compound  symmetry  system  theory  remark  result  lab value
CaZn₂Al₂  P4/nmm  -  BEEF-vdW  -  volume 20 Å³ per atom  -
InGa7Se6S2  P3m1  -1% uniaxial strain along [11-20]  rVV10  without LO-TO splitting  top zone-centre optical mode 306 cm⁻¹  -
Y2CuZnBi2O2  P-4m2  -  DFT (LDA)  -  formation energy per atom -1.8 eV/atom  -
ordered InP₀.₈As₀.₂  I4̄m2  -  DFT (LDA)  -  incompressibility 68 GPa  -
calcium indate  Cmcm  -  GW (G0W0@r²SCAN)  -  calculated bandgap 3.3 eV  CaIn2O4 (Pnma): band gap = 3.2 eV (powder, approximate, RuO2-loaded photocatalyst)
ordered InP₀.₅Sb₀.₅  Pmc2₁  -  PET-OMat-S (machine-learned potential)  -  formation energy per atom -0.1 eV/atom  -
RuPb₂  I4/mcm  at a pressure of 3 GPa  PET-MAD-S 1.6 (machine-learned potential)  without LO-TO splitting  top zone-centre optical mode 178 cm⁻¹  -
In₂Ga₂NAs₃  Cm  -  r²SCAN+D4  -  formation energy per atom -0.3 eV/atom  -